First-principles data

We ran WC on a neutral Ga antisite on the Sb site (GaSb) in tetragonal GaIn2PSb2 (I-4m2) (30 atoms/cell) and found that its calculated HOMO-LUMO energy gap ΔEHL is 0.000 eV. We ran r2SCAN on rhombohedral Sn2Zn2LaMg2(11-20) (R-3m) (9.4 Å thick film) and found that its work function Φ is 3.88 eV.